crystal & theory & remark & result \\
\hline
pseudomorphic Ir on V(110) & RPBE & the same calculation in r2SCAN+rVV10 missed its lab check on wetting & energy per atom to add monolayer 1 from the unstrained bulk metal (negative if it wets) -0.68 eV; energy per atom to add monolayer 2 from the unstrained bulk metal 0.60 eV; energy per atom to add monolayer 3 from the unstrained bulk metal 0.39 eV; change in surface energy from the first monolayer, against the bulk metal -1.68 J/m²; binding energy per atom of the first monolayer against free atoms (positive if bound) 7.21 eV; energy per atom to bury the first monolayer under the substrate's top layer 0.41 eV \\
pseudomorphic Ti/Zr(0001) & RPBE & the same calculation in r2SCAN+rVV10 missed its lab check on wetting; the slab's magnetism may be an artefact & energy per atom to add monolayer 1 from the unstrained bulk metal (negative if it wets) 0.24 eV; energy per atom to add monolayer 2 from the unstrained bulk metal 0.13 eV; change in surface energy from the first monolayer, against the bulk metal 0.43 J/m²; binding energy per atom of the first monolayer against free atoms (positive if bound) 4.57 eV; energy per atom to bury the first monolayer under the substrate's top layer -0.12 eV \\
pseudomorphic Pt/V(100) & r²SCAN+rVV10 & this method missed its lab check on wetting; the slab's magnetism may be an artefact & energy per atom to add monolayer 1 from the unstrained bulk metal (negative if it wets) -1.49 eV; energy per atom to add monolayer 2 from the unstrained bulk metal 0.29 eV; energy per atom to add monolayer 3 from the unstrained bulk metal 0.22 eV; change in surface energy from the first monolayer, against the bulk metal -2.69 J/m²; binding energy per atom of the first monolayer against free atoms (positive if bound) 7.60 eV; energy per atom to bury the first monolayer under the substrate's top layer 0.24 eV \\
pseudomorphic Ag on Zr(0001) & PBEsol & the same calculation in r2SCAN+rVV10 missed its lab check on wetting & energy per atom to add monolayer 1 from the unstrained bulk metal (negative if it wets) -0.37 eV; energy per atom to add monolayer 2 from the unstrained bulk metal 0.19 eV; energy per atom to add monolayer 3 from the unstrained bulk metal 0.21 eV; change in surface energy from the first monolayer, against the bulk metal -0.68 J/m²; binding energy per atom of the first monolayer against free atoms (positive if bound) 3.46 eV; energy per atom to bury the first monolayer under the substrate's top layer 0.71 eV \\
pseudomorphic Ti/TiN(111) with 1.0 ML of O substituting for the next N layer & RPBE & the same calculation in r2SCAN+rVV10 missed its lab check on wetting; an idealized termination & energy per atom to add monolayer 1 from the unstrained bulk metal (negative if it wets) 0.66 eV; energy per atom to add monolayer 2 from the unstrained bulk metal -0.43 eV; energy per atom to add monolayer 3 from the unstrained bulk metal 0.07 eV; change in surface energy from the first monolayer, against the bulk metal 1.36 J/m²; binding energy per atom of the first monolayer against free atoms (positive if bound) 4.16 eV \\
pseudomorphic Os/Al(100) & PBEsol & the same calculation in r2SCAN+rVV10 missed its lab check on wetting & energy per atom to add monolayer 1 from the unstrained bulk metal (negative if it wets) 1.40 eV; energy per atom to add monolayer 2 from the unstrained bulk metal -0.08 eV; energy per atom to add monolayer 3 from the unstrained bulk metal 0.51 eV; change in surface energy from the first monolayer, against the bulk metal 2.78 J/m²; binding energy per atom of the first monolayer against free atoms (positive if bound) 8.06 eV; energy per atom to bury the first monolayer under the substrate's top layer -1.87 eV \\
pseudomorphic Ti on Al(111) & rev-vdW-DF2 & the same calculation in r2SCAN+rVV10 missed its lab check on wetting & energy per atom to add monolayer 1 from the unstrained bulk metal (negative if it wets) 0.40 eV; energy per atom to add monolayer 2 from the unstrained bulk metal -0.10 eV; energy per atom to add monolayer 3 from the unstrained bulk metal 0.04 eV; change in surface energy from the first monolayer, against the bulk metal 0.91 J/m²; binding energy per atom of the first monolayer against free atoms (positive if bound) 4.98 eV; energy per atom to bury the first monolayer under the substrate's top layer -0.87 eV \\
pseudomorphic Zn/Ta(100) & RPBE & the same calculation in r2SCAN+rVV10 missed its lab check on wetting & energy per atom to add monolayer 1 from the unstrained bulk metal (negative if it wets) -0.73 eV; energy per atom to add monolayer 2 from the unstrained bulk metal -0.08 eV; energy per atom to add monolayer 3 from the unstrained bulk metal -0.02 eV; change in surface energy from the first monolayer, against the bulk metal -1.05 J/m²; binding energy per atom of the first monolayer against free atoms (positive if bound) 1.47 eV; energy per atom to bury the first monolayer under the substrate's top layer 1.58 eV \\